DFT results

6H-perovskite Ba₃CaSb₂O₉, (001) slab, half a layer of BaO termination above O and Sb, from the bulk band edges
functional: HSE06
electron affinity: 1.7 eV

anosovite-type Ta₃N₅, (001) slab, half a layer of TaN termination above N, from the bulk band edges
functional: r²SCAN
electron affinity: 3.9 eV

C₉H₁₁Cd₂NO₁₃ (P1̄, no. 2), (010) slab, half a layer of H₂O₂ termination above H, from the bulk band edges
functional: r²SCAN+rVV10
electron affinity: 4.1 eV

CaSn(AsO4)2 (C2/m), (001) surface, ending in half a plane of Ca over O, from the bulk band edges
functional: r²SCAN
electron affinity: 2.5 eV

PBr₇ (Pnma, no. 62), (011) slab, half a layer of Br termination above Br, Br, 2 Br and Br, from the bulk band edges
functional: HSE06
electron affinity: 5.0 eV

pyrochlore Y₂Ti₂O₇, (110) slab, half a layer of YTi termination above 2 O, from the bulk band edges
functional: HSE06
electron affinity: 2.5 eV

strontianite (SrCO3) (Pnma), (101) surface, ending in 2 O over SrC, from the bulk band edges
functional: HSE06
electron affinity: 0.3 eV

LaCrO₃ (Pnma, no. 62), (100) slab, 2 O termination above La, from the bulk band edges
functional: r²SCAN+U
electron affinity: 2.4 eV

CaAlO(BO3) (Ccc2), (010) surface, ending in O over Ca, from the bulk band edges
functional: r²SCAN
electron affinity: 1.1 eV

BaNbF₇ (P2₁/m, no. 11), (010) slab, F termination above F and BaNbF₃, from the bulk band edges
functional: HSE06
electron affinity: 3.7 eV

ordered FeSe₁.₅S₀.₅ (Pm, no. 6), (001) slab, Se termination above Fe and S, from the bulk band edges
functional: HSE06
electron affinity: 3.7 eV

Zn₄InGaO₇ (P6₃/mmc, no. 194), (112̄0) slab, Zn₄InGaO₇ termination above Zn₄InGaO₇, from the bulk band edges
functional: r²SCAN
electron affinity: 4.5 eV

ScRhZn₄ (F4̄3m, no. 216), (110) slab, ScRhZn₂ termination above 2 Zn, from the bulk band edges
functional: r²SCAN
electron affinity: 3.2 eV

La₃MgAlS₇ (P6₃, no. 173), (101̄0) slab, half a layer of Mg termination above S, from the bulk band edges
functional: HSE06
electron affinity: 2.1 eV

PbS (Pnma, no. 62), (100) slab, S termination above Pb, from the bulk band edges
functional: r²SCAN+rVV10
electron affinity: 3.7 eV
expt.: PbS (Fm-3m): electron affinity = 4.6 eV (300 K)

Ca6MnN5 (P63/mcm), (10-12) surface, ending in Ca over N, from the bulk band edges
functional: r²SCAN
electron affinity: 1.1 eV

LaZnB5O10 (P21/c), (10-1) surface, ending in O over O, B (out of BO2), 2 O (out of BO2), O, B, BO, Zn, B and LaO3, from the bulk band edges
functional: r²SCAN
electron affinity: 2.0 eV

AgCuInGaTe₄ (I4̄, no. 82), (001) slab, half a layer of Te termination above CuIn, from the bulk band edges
functional: HSE06
electron affinity: 3.7 eV

Zn₂Ge₂AsP₃ (C2, no. 5), (111̄) slab, ZnGeP₂ termination above ZnGeAsP, from the bulk band edges
functional: HSE06
electron affinity: 3.7 eV

Ba4Ru3O10 (Cmce), (010) surface, ending in O over Ba and RuO, from the bulk band edges
functional: r²SCAN
electron affinity: 2.0 eV

Sr₂FeUO₆ (P2₁/c, no. 14), (010) slab, O termination above O, from the bulk band edges
functional: HSE06
electron affinity: 3.4 eV

ZnMnS₂ (P3m1, no. 156), (112̄0) slab, ZnMnS₂ termination above ZnMnS₂, from the bulk band edges
functional: r²SCAN
electron affinity: 3.6 eV

Sr₆Pt(CN₂)₂N₃ (P2₁2₁2, no. 18), (110) slab, Sr termination above N, Sr, N and N, from the bulk band edges
functional: r²SCAN
electron affinity: 1.9 eV

C₁₀H₁₄CdN₄O₄ (P1̄, no. 2), (011) slab, H termination above H (out of NH₂), C, C (out of CN), C, H, N (out of CN), NH (out of NH₂), H and C, from the bulk band edges
functional: r²SCAN+rVV10
electron affinity: 0.6 eV